Computed values

Within LC-ωPBE-D3(BJ)/SMD//B3LYP-D4, the aqueous cleavage of the Si-Si bond of Si(NH₂)₃-SiH₃ (a cluster model of silicon-rich nitride) by HF₂⁻ (3 further explicit waters, etchant at 1 mol/L, an alternative to the lowest path found, associative path) (remark: this method missed its lab check) is found to have a ΔG‡(25 °C, largest rise from reactants or any earlier minimum) of 73.7 kJ/mol.

Within HSE06, Nb on Mg's site in MgO in Fm-3m (charge +1, spin 1, about D4h symmetry, nucleus: O with 6 Mg at 2.07 to 2.11 Å, 4.71 Å from the atom with the most spin, mean of 8 alike) is found to have an oxygen-17 hyperfine interaction tensor eigenvalue closest to zero of -0.18 MHz, a ¹⁷O principal hyperfine coupling constant (middle by magnitude) of -0.20 MHz, a largest-magnitude principal value of the ¹⁷O hyperfine tensor of -0.61 MHz and a core correction A_1c to the ¹⁷O Fermi-contact hyperfine coupling of 0.03 MHz.

Within LDA on r²SCAN+rVV10 geometries, a free-standing (100) film of 6 cation layers cut from cubic (fluorite, Fm-3m) CeO2 (with 1 × (O replaced by 2 Cl) on each face per 29 Å² cell) (remark: not checked against measurements) is found to have a surface energy (mean of both faces, relative to the crystal and free HCl and H2O at 0 K) of 0.57 J m⁻², an energy relative to the bulk cubic (fluorite, Fm-3m) phase and free HCl and H2O at 0 K of 175.6 meV per cation, a reaction energy relative to the bare film per O replaced by 2 Cl, consuming HCl and releasing H₂O (negative if favorable) of -2.462 eV and an absolute vacuum-level difference between the two surfaces of 0.00 eV.

Within PBEsol on HSE06 geometries, a defect pair of an Al-for-Zr substitution and an Y-for-Zr substitution in baddeleyite (ZrO₂) (charge -1, spin 1/2, about C1 symmetry, nucleus: Al with 6 O at 1.86 to 2.12 Å, part of the defect, 1.89 Å from the atom with the most spin) (remark: this charge is never the stable one; the isotropic part lacks core polarization) is found to have an a_iso(²⁷Al) of -12.3 MHz and a ²⁷Al dipolar hyperfine coupling b (A_∥ = a_iso + 2b) of 0.77 MHz.

Within optB86b-vdW on r²SCAN geometries, vacancy-mediated Au diffusion in cubic AlOs in Pm3̄m (on Al's site, paired with a vacancy of Al) (remark: the same calculation in r2SCAN missed its lab check; a lower, disordered structure isn't counted; an upper bound) is found to have a diffusion activation energy at constant vacancy concentration of 3.42 eV.

Within r²SCAN+rVV10//rev-vdW-DF2, SiH₃Cl* → SiH₃* + Cl* on the Si-terminated CoSi₂(111) surface with 1.8 PF₃/nm² preadsorbed (1.12 nm² cell) (remark: not checked against measurements) is found to have a reaction energy E_rxn, non-interacting separate adsorbates of -0.81 eV.

polar orthorhombic (Pca21) ZrO2 with uncompensated vacancies on 3.12% of the O sites ((111) film at 0% biaxial strain, Zr32O62 cell, uniform polarization reversal through the tetragonal structure) was studied in PBEsol (remark: not checked against measurements), where its switching barrier E_b equals 45.5 meV per formula unit, its reaction energy of polarization switching, E_final − E_initial, without dopant rearrangement equals 0.2 meV per formula unit and its P_s = ΔP/2 along the c axis equals 56.9 μC cm⁻².

Within HSE06 on HSE06+D3(BJ) geometries, a Hf atom (bonded to 4 O at 1.94 to 2.16 Å, 1 H at 2.17 Å and 1 Se at 3.26 Å; bonded to the added H; 1.5 Å into the amorphous HfO2 from the interface) at an O vacancy with added H (charge +1; 1.9 Å into the amorphous HfO2 from the interface) in a stack of amorphous HfO2 on monolayer WSe2 (remark: one small model of the interface) is found to have a ground-state intrinsic atomic orbital (IAO) charge on the hafnium atom of 1.48 e.

Within LAK on r²SCAN geometries, a Zn atom (neighbours O at 1.91, 2.03 and 2.04 Å; H at 1.73 Å; nearest metal In at 3.13 Å; 1.58 Å from the defect) at an O vacancy holding one H (charge 0; as H on metal; the missing O was bonded to 1 In and 2 Zn; nearest metals Zn at 1.6 Å, In at 2.1 Å, In at 2.5 Å, Ga at 3.0 Å and Zn at 3.0 Å) in a-In–Ga–Zn–O with cation ratio In:Ga:Zn = 1:1:4 (remark: a learned potential made the glass; this form is never the stable one in HSE06) is found to have an integrated s spin density within the atom's PAW sphere of -0.003 electrons, a spin-up minus spin-down p occupancy of the atom's PAW sphere of 0.002 electrons and a d-projected spin population within the atomic PAW sphere of 0.008 electrons.

Within rev-vdW-DF2, MoCl5 adsorbed on Mo(110) precovered with 14.3 Al per nm² (1.12 nm² cell) (remark: it may split as it lands) is found to have a shortest Mo–Al bond length between adsorbate and surface of 2.56 Å, a shortest Cl–Al bond length between adsorbate and surface of 2.27 Å and a r_max(Mo–Cl), adsorbate-internal bonds of 2.71 Å.

diffusion of the pair of substitutional S and a vacancy on Si sites along the (011) twin boundary in MnP-type NiSi was studied in r²SCAN (remark: not checked against measurements), where its energy of the defect at the boundary minus that of the same defect in bulk NiSi equals -0.28 eV.

Within harmonic transition-state theory on optB88-vdW//rev-vdW-DF2, the elementary step SiH₃Cl* → SiH₃* + Cl* on the Si-precovered (15.8 per nm²) Si-terminated PtSi(011) surface, axes b < a < c (1.58 nm² cell) (remark: the same calculation in rev-vdW-DF2 missed its lab check on clean surfaces' barriers; the surface itself rearranges; the layer rearranges into a lower form than its reference; the search may have missed a lower arrangement of the layer) is found to have a log10 of the site-normalized backward rate constant in s⁻¹ at unit coverages, 300 °C of -5.9.

wurtzite AlN with Li on 12.5% of the cation sites and Ta on 12.5% of the cation sites (stress-free, one quasi-random Al36Li6Ta6N48 cell, lowest unconstrained path found for polarization reversal in 48 formula units) was studied in r²SCAN (remark: not checked against measurements), where its switching barrier E_b equals 12.1 meV per formula unit.

Within PBEsol on HSE06 geometries, a Cr-for-Si substitution in sinoite (Si₂N₂O) (charge +1, spin 1/2, about C1 symmetry, nucleus: Si with 1 O at 1.61 Å and 3 N at 1.71 to 1.76 Å, 3.07 Å from the atom with the most spin) is found to have a spin-up minus spin-down electron count in the atom's Voronoi cell of 0.005 electrons.

the gas-phase protolysis Ru(CH2CHCH2)2(cod) + HCOOH → Ru(CH2CHCH2)(HCOO)(cod) + CH3CHCH2 (cod: 1,5-cyclooctadiene) was studied in transition-state theory with Eckart tunneling on PW6B95-D3(BJ)//ωB97X-D3(BJ) (remark: the same calculation in ωB97M-V missed its lab check on rates; part of the path wasn't followed, so the barrier may be higher; a far lower saddle may exist), where its log10 k at 100 °C (high-pressure limit, k in cm³ molecule⁻¹ s⁻¹) equals -21.0, its log10 k at 200 °C (high-pressure limit, k in cm³ molecule⁻¹ s⁻¹) equals -19.7, its log10 k at 300 °C (high-pressure limit, k in cm³ molecule⁻¹ s⁻¹) equals -18.8 and its log10 k at 400 °C (high-pressure limit, k in cm³ molecule⁻¹ s⁻¹) equals -18.2.

Within r²SCAN+rVV10, the band of the scissor of NH2 bonded to Si (one mode per cell) at the reacting site after the step N-HfCl3* + N2H4 → N-HfCl2(NHNH2)* + HCl (earlier: HfCl4 binds at N-H and loses Cl as HCl) on (0001) surface of β-Si₃N₄ bearing 6.0 NH₂ and 6.0 NH per square nanometer (1.5 nm² cell) (remark: not checked against measurements; the product may have lower forms) is found to have a surface-normal component of the infrared intensity per cell of 19 km/mol.

Within r²SCAN, N_O-H complex near the a-Al₂O₃/a-In₃GaZn₂O₈ interface (0.1 Å into the amorphous In3GaZn2O8 from interface 1) (remark: one site in one model; not checked against measurements) is found to have a binding energy of H relative to interstitial H at 5.3 Å into the amorphous In₃GaZn₂O₈, positive for bound, E_F at the a-In₃GaZn₂O₈ CBM of 0.26 eV.

Within r²SCAN, vacancy-mediated Sb diffusion in hexagonal TaSi₂ in P6₂22 (on Si's site, paired with a vacancy of Si) (remark: this method missed its lab check) is found to have a diffusion activation energy at constant vacancy concentration of 0.53 eV.

Within r²SCAN+rVV10, a complex of added H and an O dangling bond (two Hf nearest neighbors) in the vicinity of the a-HfO₂/single-layer WS₂ interface (1.5 Å into the amorphous HfO2 from interface 2) (remark: one site in one model; a lower structure may be missing; not checked against measurements) is found to have a binding energy with respect to atomic H (positive = exothermic binding), q = 0 → 0 of 4.95 eV, an energy to remove the bound H as a free atom, with E_F at the VBM of monolayer WS₂ of 4.80 eV, a binding energy of H relative to the free atom (positive = bound), Fermi energy at the gap centre of monolayer WS₂ of 3.94 eV and an energy released on binding a free H atom, Fermi level at the conduction band minimum of monolayer WS₂ of 3.08 eV.

A Co atom (in C11H10Co2O5; bonded to 4 C, and to 4 Co of the surface) of the adsorbed product of the step CCTBA → CO* + C11H10Co2O5* (CCTBA dissociates at its Co-C bond) on bare Co(0001) slab (coverage 1.19 per nm²) was studied in r²SCAN+rVV10 (remark: the product may have lower forms), where its shortest Co–C bond length equals 1.81 Å, its length of the longest cobalt–carbon bond equals 1.92 Å, its shortest bond length Co-Co (to the surface) equals 2.33 Å, its longest bond length Co-Co (to the surface) equals 2.79 Å and its vertical distance above the highest heavy atom of the adsorbate-free surface equals 1.9 Å.

Within LDA on r²SCAN+rVV10 geometries, an orthorhombic (Pca2_1) Hf₀.₅Zr₀.₅O₂(001) ferroelectric capacitor with Ta(110) electrodes at zero bias (8 cation planes thick, ordered alloy, bcc Ta strained to fit the film, abrupt single-domain model, polarization counted from cubic fluorite, polarized from bottom to top, with one O moved from the film's outermost layer into the electrode at the bottom interface, one per 79 Å², neutral cell) (remark: the same calculation in r2SCAN+rVV10 missed its lab check) is found to have an energy change on moving that oxygen atom into the electrode of 0.83 eV.

the reaction RuCl₂(CO)₃* → RuCl(CO)₃* + Cl* on Ru/Si-terminated CsCl-type RuSi(110) with 6.2 CH₃ per nm² preadsorbed (0.97 nm² cell) was studied in harmonic transition-state theory on r²SCAN+rVV10//rev-vdW-DF2 (remark: the same calculation in rev-vdW-DF2 missed its lab check on clean surfaces' barriers; the barrier may be too high, as the path starts above the reactants' lowest state; the saddle has no imaginary mode on a rigid slab; the surface itself rearranges; the layer rearranges into a higher form than its reference, and a lower one may exist; may be too fast, as any rise to the separated fragments isn't counted), where its log10 of the reactive sticking probability at 300 °C, assuming no blocking by the layer equals 0.0.

Within HSE06 ΔSCF on HSE06+D3(BJ) geometries, a Si atom (bonded to 4 O at 1.57 to 1.77 Å; 3.4 Å from the defect's centre; 4.5 Å into the amorphous SiO2 from the interface) at an O vacancy (charge +2; 2.7 Å into the amorphous SiO2 from the interface) in a stack of non-crystalline SiO₂ on top of a single MoS₂ monolayer (remark: atoms' shifts narrowly missed their lab check; one small model of the interface; atoms move off their sites; not converged with the cell's size; the frozen core made Si's shifts 12% too large in test molecules) is found to have a defect-induced shift in the Si 2p binding energy of the same atom of 1.73 eV.

Within ωB97M-V/SMD//B3LYP-D4, the oxidation of the Si–C bond in low-k OSG (modeled as a Si(OSiH₃)(OH)₂-CH₃ cluster) by H₂O₂ in water (3 further explicit waters, etchant at 1 mol/L, multistep oxidation) (remark: this method missed its lab check; probably too high, as this functional overestimates saddles with a long O-O bond) is found to have a gas-phase electronic component of the free-energy barrier at 25 °C of 55.8 kJ/mol, an implicit solvation term in ΔG‡ (25 °C) of 51.4 kJ/mol, a contribution of the zero-point energy change to the free energy of activation at 25 °C of 6.6 kJ/mol, a thermal enthalpy contribution to ΔG‡ at 25 °C of -3.5 kJ/mol and a −TΔS‡ at 25 °C of 60.1 kJ/mol.

Within HSE06 on r²SCAN+rVV10 geometries, monoclinic (P21/c) ZrO2 with uncompensated vacancies on 1.56% of the O sites (clamped to the polar phase's (001) plane at +2% biaxial strain, in its own lowest orientation, Zr32O63 cell) (remark: not checked against measurements) is found to have an E_HOMO − E_HOMO(polar Pca2_1 film), anion-aligned of -0.09 eV and a CBM position referenced to the CBM of the polar Pca21 film, using anion alignment of -0.05 eV.

Within r²SCAN on r²SCAN+rVV10 geometries, an O atom (bonded to 2 O) of intact adsorbed O3 on clean GaAs(110) (coverage 0.74 per nm²) (remark: at best metastable, as a reacted form is lower; a bond of the surface opens) is found to have a Bader charge on O in the ground state of -0.11 e.

a Si₃≡C• defect near the nitrided SiO₂/4H-SiC interface on the (0001) and (000-1) faces (0.9 Å into the 4H-SiC from interface 2, the C face, (000-1), of 4H-SiC against nitrided SiO2, total charge 0, reaction: C-H + H′2 → C-H′ + HH′) was studied in RPBE (remark: one path at one site in one model; the same calculation in HSE06 missed its lab check), where its E_IS − [E(neutral passivated site) + E(H₂, gas)] equals 1.52 eV, its relative energy of the transition structure (zero: neutral passivated defect alone + gaseous H₂) equals 3.85 eV and its FS energy vs. lone neutral passivated center and H₂(g) equals 1.52 eV.

Within LAK on r²SCAN geometries, a Ga atom (bonded to 4 O; 3.24 Å from the defect) at an O vacancy holding one H (charge -1; as H on metal; the missing O was bonded to 3 Ga; nearest metals Ga at 1.6 Å, Ga at 1.7 Å, Ga at 2.1 Å, Ga at 3.4 Å and Ga at 3.5 Å) in amorphous In-Ga-Zn oxide (In:Ga:Zn = 1:4:1) (remark: such values missed their lab check; a learned potential made the glass; metals trap two of the electrons, and in HSE06 such forms are almost never as stable as charge +1; the sign means little, as η is near 1) is found to have a ⁷¹Ga quadrupolar coupling constant C_Q of 9.8 MHz.

Within rev-vdW-DF2, the band of the antisymmetric C-H stretch of CH3 bonded to N (the higher in wavenumber of 2 such; 2 modes per cell) at the reacting site before the step O-H* + O-SiMe2(NMe2)* → (O)2SiMe2* + HNMe2 (earlier: SiMe2(NMe2)2 binds at O-H and loses NMe2 as HNMe2) on amorphous InGaZnO₄ surface with 6.9 OH groups per nm² (1.2 nm² cell) (remark: one small patch, and a learned potential made the glass) is found to have an average length of the bonds undergoing the stretching vibration of 1.101 Å.

A defect pair of a C-for-O substitution and a Mg-for-Hf substitution in ordered Hf₀.₅Zr₀.₅O₂ in Pc (polar orthorhombic phase, Hf and Zr in alternate (001) planes, charge +1, spin 1/2, on the O site with 2 Hf and 1 Zr at a mean 2.11 Å, about C1 symmetry, nucleus: O with 1 C at 1.38 Å, 1 Mg at 2.12 Å, 1 Zr at 2.31 Å and 1 Hf at 2.67 Å, 1.38 Å from the atom with the most spin) was studied in HSE06 (remark: this charge is never the stable one), where its isotropic ¹⁷O HFCC equals -17.6 MHz, its ¹⁷O dipolar hyperfine coupling T (A∥ = a_iso + 2T) equals -19.9 MHz, its oxygen-17 quadrupole coupling constant (QCC) equals -7.44 MHz, its η equals 0.29, its spin-up minus spin-down electron count in the atom's Voronoi cell equals 0.111 electrons and its PAW-sphere s spin population of the atom equals 0.002 electrons.

the gas-phase ligand-exchange reaction WBr₅ + BCl₃ → WBr₄Cl + BBrCl₂ was studied in ωB97X-D3(BJ), where its S(products) − S(reactants) at 298 K and 1 bar equals 11.5 J/(mol K) and its zero-point vibrational energy contribution to the heat of reaction equals -0.1 kJ/mol.

Within r²SCAN on r²SCAN+rVV10 geometries, a C atom (in C4F5; bonded to 2 C and F; C-C 1.35 to 1.43 Å, C-F 1.37 Å) of reacted hexafluorobutadiene (split into F (on Hf) and C4F5 (on O)) on hydroxyl-terminated monoclinic HfO₂ (1̄11) (terminal OH: 2.3 nm⁻², bridging OH: 2.3 nm⁻², H₂O: 2.3 nm⁻²) (coverage 0.76 per nm²) (remark: other products may be lower) is found to have a Bader charge on C in the ground state of 0.73 e, a net Bader charge of the core-ionized carbon atom, core-hole charge included of -0.60 e and a number of electrons gained by the adsorbate on core-hole formation from Bader analysis, which overestimates the charge transfer of 0.23.